When the etch step (*N)2(*NH)SiBr + HF(g) + H2O(g) → (*N)2(*NH)SiF + HBr(g) + H2O(g) (HF replacing Br, with H2O as the proton's relay) on β-Si₃N₄(0001) (NH₂: 6.0 nm⁻², NH: 6.0 nm⁻²) (1.50 nm² cell) is calculated with r²SCAN+rVV10, the product Si-F bond length (new bond) is 1.62 Å. We ran LDA on r²SCAN+rVV10 geometries on N-doped 180° (100) domain wall (N on the O site) in the polar orthorhombic Pca2_1 phase of Hf₀.₅Zr₀.₅O₂ (with the tetragonal pattern kept and the polar layers in register, cations ordered in planes that alternate along c, charge -1, defect at (0.25, 0.75, 0.25) of the non-polar parent's cell, 3-fold O site, one defect per 51 Å² of wall, wall moving with oxygen staying in its cation tetrahedron) (remark: not checked against measurements; the fixed cell favours places midway through a step; depends on the cell's width; uncorrected for its images' field, which can attract the wall) and found that its barrier to the wall stepping through the defect in the more favorable direction is 0.225 eV, its barrier to the wall stepping through the defect in the less favourable direction is 0.358 eV, its overall energy barrier for the domain wall to pass the defect, easier direction is 0.372 eV and its overall DW propagation barrier across the defect site (harder direction) is 0.399 eV. We ran r²SCAN+rVV10 on the etch reaction Mo(s) + 3 HCOOH(g) → Mo(HCOO)3(g) + 1.5 H2(g) of solid molybdenum (space group Im-3m) and found that its net reaction energy per atom removed is 0.42 eV. We ran DFT-r2SCAN on an O atom (neighbours Ga at 1.79 Å (which has 4 O), Zn at 1.93 Å (4 O), Zn at 1.94 Å (4 O); 3.59 Å from the defect) at an O vacancy (charge +2; the missing O was bonded to 1 In, 1 Ga and 2 Zn; nearest metals Ga at 2.0 Å, Zn at 2.1 Å, Zn at 2.6 Å, In at 2.7 Å and Zn at 3.2 Å) in amorphous oxide with a metal composition of In:Ga:Zn = 1:1:4 (remark: not checked against measurements; a learned potential made the glass; includes a lasting rearrangement of the glass; without the cell's charged background, about 0.2 eV higher per unit of positive charge; with the core hole its sign may differ) and found that its initial-state O 1s core-level binding energy shift relative to the O average in the defect-free film is -0.19 eV and its O 1s binding energy shift without final-state effects, relative to the same atom in the absence of the defect is -1.16 eV. When hexafluoroacetylacetone (enol) adsorbed on Si(111), with one H on each top Si atom (coverage 0.87 per nm², intact) is calculated with r²SCAN+rVV10 (remark: at best metastable, as a reacted form is lower in r2SCAN+rVV10), the E_def,surf is 0.01 eV, the deformation energy of the adsorbate is 0.00 eV, the adsorbate-slab interaction energy, excluding deformation energies is -0.38 eV and the nonlocal dispersion component of E_ads is -0.31 eV. We ran r²SCAN with HSE06 band edges on substitutional Ti on the Sc site (Ti_{Sc}) in cubic scandia (space group Ia3̄, #206) (on the 8a site with 6 O neighbours at a mean 2.12 Å) (remark: such peaks were too low in GaN; this method missed its lab check on levels) and found that its emission peak energy for radiative hole capture in charge state 0 is 3.03 eV. We ran transition-state theory on ωB97M-V//r²SCAN+rVV10 on the reaction Mo(CO)6 → Mo(CO)5* + CO (neutral ligand's displacement) on α-cristobalite SiO2(101) with 4.9 single silanols per nm² (1.63 nm² cell) (remark: not checked against measurements) and found that its log10 of the rate coefficient in s⁻¹ for crossing the barrier out of the adsorbed state at 300 °C is 1.3 and its log10 of the rate coefficient in s⁻¹ for crossing the barrier out of the adsorbed state at 400 °C is 3.0. We ran r²SCAN+rVV10 on rev-vdW-DF2 geometries on an ordered monolayer of the amine C18H39N (R-NH2 → RNH2*, R = octadecyl) on bare (001)-oriented monoclinic WO₃ surface (3.69 molecules per nm², 2 per cell) (remark: this kind of calculation missed its lab check; such changes were mostly too negative) and found that its ΔΦ (vacuum level shift, no band bending) is -1.99 eV. When heavily cadmium-doped InAs (F-43m, 1.1×10²¹ dopant atoms/cm³ on 6.25% of the indium sites) (periodic array of neutral dopants, at the undoped r2SCAN+rVV10 lattice, no spin-orbit coupling) is calculated with DFT-r2SCAN (remark: not checked against measurements), the hole–dopant scattering potential (rms matrix element × cell volume) for states 0.73 Å⁻¹ apart and 0.26 eV from the band edge is 67 eV Å³. We ran r²SCAN+rVV10 on the reaction MoO2Cl2 → MoOCl2* + O* at a full inhibitor layer of butylphosphonic acid (bound by BuPO3H2 → PC4H10O3* + ½ H2; 5.7 per nm²) on Ru (0001), bare (1.57 nm² cell) (remark: not checked against measurements; an inhibitor lifts off the surface, over an unknown barrier; includes a rearrangement of the surface; other bonds change too; the inhibitors move aside, over an unknown barrier; the reference layer relaxed to a lower form; the top may be a constrained point on the way into the layer) and found that its transition-state energy relative to the separated reactants is 1.76 eV and its ΔETS, inhibited minus uninhibited surface, each at its best site is 4.82 eV. When wurtzite ZnO with Sc on 4.17% of the cation sites and compensating vacancies on 2.08% of the cation sites (stress-free, one quasi-random Zn45Sc2O48 cell) is calculated with DFT-HSE06 (remark: the same calculation in r2SCAN+rVV10 missed its lab check), the ion-clamped dielectric constant perpendicular to c is 3.68 and the ion-clamped dielectric constant parallel to c is 3.72. We ran PW6B95-D3(BJ)//ωB97X-D3(BJ) on the gas-phase ligand exchange CrO2Cl2 + BH3 → CrH(O)2Cl + BH2Cl (remark: not checked against measurements) and found that its enthalpy of the singlet transition state for step 1 of 2 relative to the separated reactants at 298 K is -17.6 kJ/mol. We ran ωB97M-V//ωB97X-D3(BJ) on the dissociation of gaseous CHFClBr⁺ into CHFCl and Br⁺ (remark: not checked against measurements) and found that its dissociation energy D_0 is 3.72 eV. When a Ga atom (with a share of the trapped electrons; neighbours O at 1.93, 2.02, 2.04 and 2.09 Å; nearest metal In at 2.76 Å; 3.01 Å from the defect) at interstitial H (charge -1; as a hydroxyl; nearest metals Zn at 2.3 Å, Zn at 2.5 Å, In at 2.6 Å, In at 2.6 Å and Ga at 3.0 Å) in amorphous InGaZnO4 (cooled at 3 K/ps) is calculated with HSE06 on r²SCAN geometries (remark: such values missed their lab check; a learned potential made the glass; it may ionize in a larger cell; metals trap two of the electrons, and in HSE06 such forms are almost never as stable as charge +1), the C_Q(⁷¹Ga) is -15.3 MHz and the EFG asymmetry parameter η is 0.68. We ran ωB97M-V//ωB97X-D3(BJ) on the dissociation of gaseous SnHBr₂⁺ into SnBr₂ and H⁺ (remark: not checked against measurements) and found that its dissociation energy D_0 is 6.61 eV. We ran TASK on an O vacancy with an extra NH near the interface between amorphous InGaZnO₄ and its amorphous SiO₂ overlayer (structural model 2) (2.3 Å into the amorphous InGaZnO4 from interface 1) (remark: one site in one model; a metastable level in HSE06; the glass itself may hold the carrier; the passivant doesn't stay bonded at the defect; includes a wider rearrangement of the stack; the same calculation in HSE06 missed its lab check) and found that its (+2/+1) charge transition level above the VBM of amorphous InGaZnO₄ is 0.99 eV and its (+1/0) charge transition level above the VBM of amorphous InGaZnO₄ is 0.05 eV. We ran PBE0-D3(BJ)//ωB97X-D3(BJ) on the process InOBr(g) + e⁻ → InBr(g) + O⁺(g) + 2e⁻ (remark: not checked against measurements) and found that its 0 K thermochemical threshold energy is 15.94 eV. When a substrate-free Hf₀.₅Zr₀.₅O₂ film with a thickness of 3 cation layers, cut parallel to the (111) plane of the polar Pca21 crystal (polar axis c, Hf and Zr in alternate planes, with 4 × (O replaced by 2 F) on each face per 45 Å² cell) is calculated with r²SCAN on r²SCAN+rVV10 geometries (remark: not checked against measurements; includes the effect of the field from its faces' net charge; it may have no barrier to the lower form; only metastable), the slab excess energy over the bulk crystal and isolated HF and H₂O at 0 K, divided by the combined area of both faces is -0.951 J/m2, the energy above the monoclinic bulk (space group P21/c), with HF and H₂O referenced to the free molecules at 0 K is -394.2 meV per cation and the E_sub per substitution of 2 F for one O on the pristine slab, using HF and producing H₂O (negative when energetically favoured) is -1.632 eV. We ran DD-r²SCAN on substitutional Li on the Al site (Li_{Al}) in α-aluminum oxide (in its lowest form at each charge) (remark: not checked against measurements) and found that its (0/−1) CTL above the VBM is 1.93 eV, its pressure coefficient of the (0/-1) transition level relative to the valence band maximum is 3 meV/GPa and its pressure dependence of the (0/-1) level depth below EC, d(EC − ET)/dP is 47 meV/GPa. When a F interstitial defect paired with substitutional P on the N site (Fᵢ–P_{N}) in wurtzite gallium(III) nitride (in its lowest form at each charge) is calculated with DD-r²SCAN (remark: not checked against measurements), the (+1/−1) CTL above the VBM is 1.65 eV, the pressure coefficient of the (+1/-1) transition level relative to the valence band maximum is 2 meV/GPa and the pressure dependence of the (+1/-1) level depth below EC, d(EC − ET)/dP is 36 meV/GPa. When gaseous InMe(OSiMe3) (name: methyl(trimethylsiloxo)indium) is calculated with binary-encounter-Bethe (BEB) theory on Hartree-Fock orbitals with an ωB97M-V threshold (remark: not checked against measurements), the kiz (Maxwellian, Te = 2 eV) is 6.1e-16 m³/s, the kiz (Maxwellian, Te = 3 eV) is 4.3e-15 m³/s, the kiz (Maxwellian, Te = 5 eV) is 2.6e-14 m³/s and the kiz (Maxwellian, Te = 10 eV) is 1.4e-13 m³/s. We ran PBE0-D3(BJ)/SMD//B3LYP-D4 on the Si–O bond-breaking reaction between HF and the borosilicate glass model anion SiF₃-OB(OH)₃⁻ under aqueous conditions (3 further explicit waters, etchant at 1 mol/L, associative path) (remark: this method missed its lab check) and found that its Gibbs free energy of the third intermediate (adduct) relative to the separated reactants at 25 °C is -13.8 kJ/mol, its Gibbs free energy of the fourth intermediate (adduct) relative to the separated reactants at 25 °C is -10.5 kJ/mol, its Gibbs free energy of the fifth transition state (Si–O bond cleavage) relative to the separated reactants at 25 °C is 6.8 kJ/mol and its G(product complex) − G(separated reactants) at 25 °C is -14.5 kJ/mol. When gaseous SnCl2(NH2)2 (name: diamidodichlorotin) is calculated with binary-encounter-Bethe (BEB) theory on Hartree-Fock orbitals with an ωB97M-V threshold (remark: not checked against measurements), the σ_max (total electron-impact ionization) is 14.1 Å² and the E(σ_max) for electron-impact ionization is 73 eV. When the unimolecular gas-phase decomposition of MgF(OH) to MgF + OH is calculated with CCSD(T)//ωB97X-D3(BJ) (remark: not checked against measurements), the BDE(0 K) is 4.71 eV. When the gas-phase abstraction reaction of Al(CH₃)₂Cl with CH₃ to give Al(CH₃)₂ and CH₃Cl is calculated with CCSD(T)//ωB97X-D3(BJ), the ΔH of reaction at 298 K is 168.3 kJ/mol. When a single He atom on a freestanding 1H-WS₂ monolayer with one S vacancy in the top surface is calculated with rev-vdW-DF2 on r²SCAN+rVV10 geometries (remark: r2SCAN+rVV10 missed its lab check on the few such cases measured), the adsorption energy (in its physisorption well on the upper side, negative if bound) is -0.034 eV. We ran r²SCAN+rVV10//rev-vdW-DF2 on the (130) facet of scandium monosilicide (ScSi) (space group Cmcm, #63) (outer planes as cut: Si/Sc/Sc/Si at depths of 0.0/0.4/0.8/1.2 Å, axes: 4.0 × 9.9 × 3.7 Å) (remark: not checked against measurements) and found that its vacuum work function is 4.06 eV. When the reaction Cl(g) + H* → HCl(g) (abstraction by a radical) at a surface Ge atom next to Si on H-covered Si(001)-2×1 (2.36 nm² cell) is calculated with HSE06-D3(BJ)//r²SCAN+rVV10 with a CCSD(T) cluster correction (remark: r2SCAN+rVV10 missed its lab check on barriers; no saddle was found), the overall energy barrier including desorption (largest rise from any state to a later one) is 0.19 eV. When Ta2AlC MAX phase (space group P63/mmc) (r2SCAN structure) is calculated with r²SCAN + SOC + Boltzmann transport with a constant mean free path (remark: the same calculation in r2SCAN missed its lab check; so anisotropic that a polycrystal's value can lie far from the mean), the single-band carrier concentration at 295 K from the absolute value of the mean RH is 1.98 ×10²² cm⁻³ and the Hall mobility per nm of mean free path at 295 K is 2.20 cm²/Vs. When gadolinium-doped Hf₀.₅Zr₀.₅O₂, antipolar orthorhombic phase (Pbca), 6.25% of cation sites doped, 1.56% of oxygen sites vacant as compensation (stress-free, one quasi-random Hf15Zr15Gd2O63 cell) is calculated with DFT (LDA) (remark: not checked against measurements), the energy difference from the polar Pca2_1 phase, E − E(Pca2_1) is -11.5 meV per formula unit. We ran r²SCAN+rVV10//rev-vdW-DF2 on the reaction RhF6* + AlI2* → RhF5* + AlFI2* on Al/Rh-terminated RhAl(110) (remark: this method puts whole depositions too far uphill; a pose with a barely broken bond is lower; a bond is so stretched that an adsorbate may be little more than its pieces) and found that its ΔrE for separately adsorbed species is -4.92 eV. We ran HSE06 on r²SCAN geometries on an In atom (bonded to 5 O at 2.16 to 2.36 Å) in amorphous oxide with a metal composition of In:Ga:Zn = 3:1:2 (defect-free, quenched sample 2) (remark: such values missed their lab check, which had only other elements; a learned potential made the glass) and found that its ¹¹⁵In NMR quadrupolar coupling parameter C_Q is 129 MHz.